Computed values

HSE06 run on Sn2SSe, sheet (remark: doubtful: the k-points may have missed a band edge, or a crossing of bands) finished: theoretical band gap = 1.6 eV
B3LYP run on O6 Se2 Ti1 [P2₁/c, no. 14] finished: theoretical band gap = 4.3 eV
LDA run on (110)-oriented Al1 K1 O6 Ti2 surface [Amm2, no. 38], 6.4 Å film finished: ionization potential = 4.1 eV
PBE+D3(BJ) run on black As, freestanding sheet, 3 layers finished: density of states within about 0.2 eV of the Fermi level = 0.070 states/eV per atom
PBE run on Ca2 Ge1 O4 [P2₁/c, no. 14] finished: theoretical widest gap near the Fermi level = 4.105 eV, theoretical gap between filled and empty levels = 4.105 eV
LDA run on (100)-oriented Ga9 Ta2 Zr1 surface [C2/m, no. 12], 13.8 Å film finished: theoretical band gap = 0.0 eV
PBEsol run on (112̄0)-oriented Cd1 Pb1 S1 Se1 surface [R3m, no. 160], 6.1 Å film finished: ionization potential = 5.2 eV
rev-vdW-DF2 run on Fe2PAsSe6 [Cm], sheet, 2 layers (remark: doubtful) finished: mean distance to the nearest neighbour = 2.320 Å, height between the outermost atoms = 9.234 Å, mean spacing of the layers = 6.144 Å